DFT results

When NbSe4 (P4/mcc) is calculated with DFT-r2SCAN, the net spin moment is 0.00 μB per atom.
When Li4Mo3O8 (C2) is calculated with r²SCAN+U, the net spin moment is 0.00 μB per atom.